DFT results

a-In–Ga–Zn–O with cation ratio In:Ga:Zn = 5:1:3, O atom (bonded to 1 In and 3 Zn; 3.11 Å from the defect) at an O vacancy (charge +2; the missing O was bonded to 2 In and 2 Zn; nearest metals In at 2.1 Å, Zn at 2.2 Å, In at 2.6 Å, Zn at 2.8 Å and In at 3.4 Å)
functional: LAK on r²SCAN geometries
remark: such values missed their lab check; a learned potential made the glass
oxygen-17 quadrupolar coupling C_Q: 2.32 MHz